First-principles data

compound, system, method, remark, result
non-crystalline InGaZnO4 with 6.9 surface OH groups per square nanometer, "MoO2Cl2 adsorbed on a full inhibitor layer of aniline (bound by aniline + OH* → C6H6N* + H2O; 4.3 per nm²), 1.16 nm² surface unit cell", r²SCAN+rVV10, one patch of a glass that a learned potential made; the slab has a lower form, "closest O···H contact, O of the molecule to H of an inhibitor 2.34 angstrom; precursor Mo height above the top non-hydrogen atom of the undisturbed layer 0.2 angstrom; Bader net charge of the adsorbate -0.05 e"
reaction H2* → 2 H* on Si-terminated CoSi2(111) precovered with 13.5 Si per nm², 1.12 nm² surface supercell, RPBE//rev-vdW-DF2, the saddle has no imaginary mode on a rigid slab; the clean surface was searched harder than the layer; the clean surface's value is doubtful, "change in transition-state energy from the clean surface, with both energies relative to the gas 0.14 eV"
clean Si0.5Ge0.5(100)-p(2×2) with buckled dimers, "C atom (in C4H10Al; bonded to 2 H, C and Al; one of 2 alike) of reacted AlEt3 (split into C4H10Al (on Ge) and C2H5 (on Si)), adsorbed at an areal density of 0.82/nm²", HSE06 ΔSCF on r²SCAN+rVV10 geometries, not checked against measurements; one random arrangement of the alloy; other products may be lower, "core-level shift (CLS) of C 1s relative to carbon bonded to 2 H, one C and one Al in the free AlEt3 molecule -0.85 eV"
electron-impact dissociative attachment of InCl2Br gas forming InCl2 and Br⁻, -, B2GP-PLYP-D3(BJ)//ωB97X-D3(BJ), not checked against measurements, thermochemical threshold E_th(0 K) -0.08 eV
bare W(110), "reaction EtI → C2H5* + I* (EtI = iodoethane), 1.13 nm² cell", r²SCAN+rVV10, this method missed its lab check on barriers, transition-state energy relative to the adsorbed state 0.19 eV; ΔE_TS (vs. separated reactants) -1.36 eV
the reaction CH2CHC(O)CCHC* → CHCHC(O)CCHC* + H* on Mo(110), -, RPBE//rev-vdW-DF2, not checked against measurements, "surface reaction energy ΔE, each adsorbate in its own cell -0.45 eV"
amorphous Ga-Zn-O with Ga:Zn = 2:1, "Ga atom (neighbours O at 1.82, 1.87, 1.92 and 1.96 Å; nearest metal Ga at 3.03 Å; 2.44 Å from the defect) at an O vacancy (charge +2; the missing O was bonded to 3 Ga; nearest metals Ga at 2.0 Å, Ga at 2.2 Å, Ga at 2.4 Å, Zn at 3.1 Å and Ga at 3.1 Å)", LAK ΔSCF on r²SCAN geometries, "not checked against measurements; a learned potential made the glass; without the cell's charged background, about 0.2 eV higher per unit of positive charge", XPS chemical shift ΔE_b of the Ga 2p level relative to its mean in the defect-free film 1.09 eV
AlMe3 adsorbed on bare anatase TiO2(001), molecularly adsorbed at 0.78 per nm², rev-vdW-DF2//r²SCAN+rVV10, "not checked against measurements; the real surface's reconstruction is left out; at best metastable, as a reacted form is lower in r2SCAN+rVV10; a bond of the surface opens", adsorption energy with respect to half a free trimethylaluminium dimer -1.68 eV
amorphous In-Ga-Zn oxide (In:Ga:Zn = 2:3:1), "In atom (neighbours O at 2.08, 2.11, 2.18, 2.18 and 2.49 Å; nearest metal Ga at 3.20 Å; 5.49 Å from the defect) at an O vacancy (charge +1; the missing O was bonded to 1 In and 2 Ga; nearest metals Ga at 1.8 Å, In at 2.1 Å, Ga at 2.6 Å, Ga at 3.4 Å and Ga at 3.7 Å)", HSE06 on r²SCAN geometries, not checked against measurements; a learned potential made the glass; this method's Ga and In couplings were 30 to 70% too small in two measured radicals; the isotropic part lacks core polarization; this form is never the stable one in HSE06, ¹¹⁵In isotropic hyperfine coupling constant 43.2 MHz; principal hyperfine parameter A_ii of ¹¹⁵In (smallest in magnitude) 42.6 MHz; principal value of A(¹¹⁵In) with the second-largest magnitude 42.7 MHz; largest-magnitude principal value of the ¹¹⁵In hyperfine tensor 44.5 MHz
m-zirconium oxide, "F in an interstitial position complexed with H in an interstitial position (F_i–H_i), spin-1/2 center with charge +1 and roughly C1 symmetry", DD-PBE0 on HSE06 geometries, -, integrated spin density summed over all F sites 0.08 electrons; integrated spin density summed over all H sites 0.00 electrons; integrated spin density summed over all O sites 0.95 electrons; integrated spin density summed over all Zr sites -0.02 electrons
3-layer stack of GaSe in AbbA CaaC AbbA stacking, "stacking written from the bottom layer up, anion sites capitalized", HSE06 on r²SCAN+rVV10 geometries, not checked against measurements, "difference in mean electrostatic potential at the atomic sites (layer 2 minus layer 1, counted from the bottom) 23.6 mV; difference in mean electrostatic potential at the atomic sites (layer 3 minus layer 2, counted from the bottom) -23.6 mV"
pristine (100) surface of TiN, "reaction [C6H5N]H* + Ru(EtCp)(dmpd) → [C6H5N]Ru(EtCp)* + Hdmpd (Ru(EtCp)(dmpd) = (2,4-dimethylpentadienyl)(ethylcyclopentadienyl)ruthenium) at a full inhibitor layer of aniline (bound by aniline → C6H6N* + ½ H2; 4.5 per nm²), 1.78 nm² surface unit cell", rev-vdW-DF2//r²SCAN+rVV10, "not checked against measurements; from a constrained structure, not a true saddle", ΔE_TS (vs. separated reactants) 6.86 eV